Computed values

DFT-r2SCAN gives the vacancy-Al pair (v_{O}–Al_{Y}) in bixbyite Y2O3 (lowest-energy configuration for each charge state) (remark: the supercell may bias an open shell's anisotropy; not checked against measurements) a minimum principal component of the elastic dipole tensor, charge state +1, Fermi level at the valence band maximum (positive for expansion) of -15.9 eV, an intermediate principal double-force moment of the defect (elastic dipole, positive = expansive), charge +1, Fermi level at the top of the valence band of -13.7 eV and a largest elastic dipole eigenvalue at charge +1, Fermi energy at the valence-band maximum (positive if the lattice expands) of -10.3 eV.

r²SCAN+rVV10 gives a loss peak (mostly the N-H stretch of hydrogen-bonded NH bonded to two Si) in the infrared difference spectrum (after less before, reacting groups only, field normal to the surface, 20 cm-1 line width) of the step O-H* + SiMe3(NMe2) → O-SiMe3* + HNMe2 on OH/NH-terminated β-Si3N4(0001) (6.0 OH nm⁻², 6.0 NH nm⁻²) (A_cell = 1.5 nm²) (remark: such values missed their lab check in r2SCAN+rVV10; the product may have lower forms) a harmonic frequency of 3406 cm⁻¹.

DFT-PBEsol predicts that diffusion of Ru along the Σ11 (113)[1-10] symmetric tilt GB in fcc Ir (remark: the same calculation in r2SCAN missed its lab check) has an activation energy Q for diffusion parallel to [1-10], incl. any defect formation of 3.00 eV and an activation energy Q for diffusion parallel to [33-2], incl. any defect formation of 4.35 eV.

HSE06-D3//r²SCAN+rVV10 predicts that acetylacetone (enol) adsorbed on hydroxylated α-Al2O3(1-102), with 4.1 terminal OH and 4.1 bridging OH per nm² (non-dissociative adsorption, θ = 0.82 nm⁻²) (remark: not checked against measurements; at best metastable, as a reacted form is lower in r2SCAN+rVV10) has an adsorption energy (negative if bound) of -1.71 eV.

RPBE gives Nb segregant at the N-terminated Cu(111)/TiN(111) coincidence interface (1 solute per 0.66 nm², 4:3 surface unit cell match, twist angle 30°, TiN strain -2.4% and -2.4%) (remark: the same calculation in r2SCAN missed its lab check; an idealized interface, with no sites tried inside the TiN; may depend strongly on the coverage; the two sides sheared, so it depends on the coverage) a free-surface minus interface segregation energy per solute atom (Rice-Wang, negative = embrittling), with the solute on the TiN fracture surface of -0.56 eV.

DFT-r2SCAN gives an In atom (bonded to 5 O; 3.17 Å from the defect) at an O vacancy holding two H (charge +2; as one H on metal and a hydroxyl; the missing O was bonded to 3 In and 1 Zn; nearest metals In at 2.2 Å, In at 2.4 Å, Zn at 2.5 Å, In at 3.1 Å and In at 3.2 Å) in amorphous InGaZnO_x (In/Ga/Zn molar ratio 1/3/6) (remark: such values missed their lab check, which had only other elements; a learned potential made the glass) a ¹¹⁵In nuclear quadrupole coupling constant (C_Q) of -131 MHz and an asymmetry parameter of the nuclear quadrupole interaction of 0.07.

PBEsol on rescaled RPBE geometries gives interstitial F in Co (P63/mmc) (ferromagnetic, another low site, F next to 4 Co, 1.49 Å from the nearest ideal Co site) (remark: not checked against measurements) a site energy relative to the RPBE ground-state site (F with 6 Co neighbours), no zero-point correction of 0.16 eV.

CCSD(T)//ωB97X-D3(BJ) gives the gas-phase dissociative ionization e⁻ + SiMe3(CH2tBu) → SiMe3 + CH2tBu⁺ (rearranged) + 2 e⁻ (remark: not checked against measurements) an E_th (thermochemical, 0 K) of 10.39 eV.

DFT-r2SCAN gives heavily zinc-doped 3C-SiC (F-43m, doping concentration 3.0×10²¹ cm⁻³, 6.25% Si-site substitution) (periodically repeated neutral dopants, lattice constants fixed at the undoped r2SCAN values, no SOC) (remark: not checked against measurements; its carriers are neither clearly free nor bound; the valence band edge is ill-defined) a calculated mean energy of the minority-spin in-gap impurity band above the valence band maximum of 0.42 eV, a calculated minority-spin in-gap impurity band minimum (energy above the VBM) of 0.15 eV, a calculated top of the minority-spin in-gap impurity band relative to the VBM of 0.68 eV, a fractional occupancy of the in-gap impurity band in the minority-spin channel of 9 %, a Zn contribution to the minority-spin impurity band in the band gap of 16 % and a total projected weight on Zn's neighbors of the in-gap impurity states in the minority spin channel of 40 %.

DFT-HSE06 predicts that Zn on Ga's site next to interstitial Li in β-Ga2O3 (C2/m) (charge +2, spin 1, on the Ga site with 4 O at a mean 1.84 Å, about Cs symmetry, nucleus: Ga with 4 O at 1.83 to 1.86 Å, 3.25 Å from the atom with the most spin) (remark: the isotropic part lacks core polarization) has a ⁶⁹Ga isotropic hyperfine coupling of -22.6 MHz and a b(⁶⁹Ga) (axial hf term, A∥ = a + 2b) of 0.44 MHz.

DFT-HSE06 gives Hf substituting for Al (Hf_{Al}) in 2H-AlN (charge 0, spin 1/2, about Cs symmetry, nucleus: Al with 4 N at 1.87 to 1.90 Å, 5.33 Å from the atom with the most spin, mean of 2 alike) (remark: the isotropic part lacks core polarization) a principal ²⁷Al hyperfine coupling of smallest magnitude of 23.1 MHz, an aluminum-27 A-tensor principal value ranked second by magnitude of 23.2 MHz and a principal ²⁷Al hyperfine coupling of largest magnitude of 26.7 MHz.

r²SCAN+rVV10 gives the ligand transfer F* + BCl3 → Cl* + BFCl2, which hands Cl to a top Al atom (originally bonded to 6 F) on (01-12) surface of α-AlF3 at its hexacoordinate site (A = 1.92 nm² per surface cell) (remark: this method missed its lab check on barriers; a lower path may exist) an activation barrier relative to the adsorbed state of 0.83 eV, a ΔE_TS (relative to the separated reactants) of -0.25 eV and a reverse barrier from an intermediate of 0.66 eV.

r²SCAN with HSE06 band edges gives Co substituting for Nb (Co_{Nb}) in trigonal LiNbO3 (Δμ_i = 0 for all elements, relative to the elemental phases) (remark: not checked against measurements) a formation energy with the Fermi level at midgap of 8.15 eV and a thermodynamically stable charge state at E_F = E_VBM + E_g/2 of -2 e.

rev-vdW-DF2 predicts that the band of the La-O stretch of O bonded to La and Mo (mixed with the Mo-O stretch of O bonded to three La and Mo; the higher in wavenumber of 2 such; one mode per cell) at the reacting site after the step MoO2Cl2 → MoO2Cl* + Cl* on bare hexagonal La2O3(0001) (1.2 nm² cell) (remark: not checked against measurements; the product may have lower forms) has an out-of-plane IR intensity per cell of 50 km/mol.

r²SCAN on r²SCAN+rVV10 geometries predicts that an O atom (bonded to H and O, and to Zn of the surface; donating an H bond to O; one of 2 alike) of intact adsorbed H2O2 on hydroxylated wurtzite ZnO(0001) (5.6 bridging OH/nm²) (coverage = 0.92/nm2) (remark: the slab has an unscreened polarization field; at best metastable, as a reacted form is lower; a bond of the surface opens; less sure, as electrons probably drifted into a level that the hole pulls down) has a Q_Bader of O (final state, incl. core-hole charge) of -0.40 e and an extra electrons in the adsorbate's Bader volumes with the core hole relative to the ground state (overestimate of charge transfer) of 0.41.

rev-vdW-DF2 predicts that the transition state for N diffusion into Si-terminated NbSi2(10-12) (4.9 N/nm² (5/cell), weakest-bound adatom, surface ↔ subsurface (≤ 2.15 Å deep), most stable site of each, rest on the surface) has a frequency ν of the softer of the two N vibrations perpendicular to the diffusion path, host held fixed of 284 cm⁻¹ and a N local vibrational mode (LVM) frequency, higher of two normal to the migration path, host frozen of 838 cm⁻¹.

r²SCAN+rVV10 predicts that polar orthorhombic (Pca21) HfO2 with Lu on 6.25% of the cation sites and compensating vacancies on 1.56% of the O sites ((111) film at +2% biaxial strain, one quasi-random Hf30Lu2O63 cell) has an effective coordination number of Lu of 6.3, a mean bond length at Lu sites of 2.229 angstrom, an effective coordination number of Hf of 6.6, a mean bond length at Hf sites of 2.138 angstrom, an effective coordination number of O of 3.4 and a mean bond length at O sites of 2.142 angstrom.

CCSD(T)//ωB97X-D3(BJ) predicts that the gas-phase dissociative ionization e⁻ + InH2(SMe) → InH2 + SMe⁺ (rearranged) + 2 e⁻ (remark: not checked against measurements) has an E_th (thermochemical, 0 K) of 11.01 eV.

DFT-r2SCAN predicts that vacancy-mediated migration of Re in Ti3SiC2 (P6_3/mmc) (on the Si sublattice, in a pair with one Si vacancy) (remark: this method missed its lab check) has an activation energy of diffusion at a fixed vacancy concentration of 1.13 eV.

ωB97M-V with measured sublimation enthalpies predicts that the reaction Mo(PhMe)2(g) + 20 CH3CH(CH3)OH(g) → Mo(s) + 20 CH3C(CH3)O(g) + 14 CH4(g) (remark: this method missed its lab check) has a reaction enthalpy at 298 K of -2.26 eV.

DFT-HSE06 gives an interfacial N dangling bond backed by three Ga, with F added, in Al2SiO5/GaN(0001) (1.2 Å inside GaN from interface 2, Al2SiO5/GaN on the (000-1) N face) (remark: one site in one model; a metastable level; a lower structure may be missing; the passivant doesn't stay bonded at the defect; the defect moves or rebonds away from this site; the carrier is trapped on other atoms nearby; its depth differs with its charge; this method missed its lab check) a thermodynamic charge transition level ε(+1/-1) referenced to the GaN valence band maximum of 0.72 eV.

LAK on r²SCAN geometries gives an O atom (bonded to 2 Ga and 1 Zn; 2.96 Å from the defect) at an O vacancy (charge 0; the missing O was bonded to 2 Ga and 1 Zn; nearest metals Ga at 1.5 Å, Ga at 1.6 Å, Zn at 2.2 Å, Zn at 3.6 Å and Zn at 3.6 Å) in amorphous InGaZnO_x (In/Ga/Zn molar ratio 1/4/1) (remark: such values missed their lab check; a learned potential made the glass) a nuclear quadrupole coupling constant C_Q of ¹⁷O of 5.87 MHz.

DFT-r2SCAN predicts that an O atom (neighbours Ga at 1.92 Å (which has 5 O), Ga at 2.05 Å (4 O), In at 2.19 Å (6 O), In at 2.21 Å (4 O); 2.43 Å from the defect) at an O vacancy holding one H (charge +1; as H on metal; the missing O was bonded to 1 In and 2 Ga; nearest metals Ga at 1.6 Å, In at 2.1 Å, Ga at 2.1 Å, In at 3.5 Å and Ga at 3.7 Å) in amorphous In-Ga oxide (In:Ga = 1:1) (remark: not checked against measurements; a learned potential made the glass; without the cell's charged background, about 0.2 eV higher per unit of positive charge; with the core hole its sign may differ) has an initial-state O 1s core-level binding energy shift relative to the O average in the defect-free film of 0.54 eV and an initial-state oxygen 1s core-electron binding energy minus that of the same atom without the defect of 0.74 eV.

r²SCAN+rVV10 gives a single iron adatom supported on monolayer HfS2 in the 1T phase a nearest-neighbor S distance at the lowest-energy site of 2.22 angstrom, an adatom z coordinate at its ground-state site, with the clean surface's topmost atom at z = 0 of 0.53 angstrom, a Bader charge in the most favourable adsorption site of 0.56 e and an adatom spin moment magnitude (Hirshfeld) at the preferred adsorption site of 2.46 μB.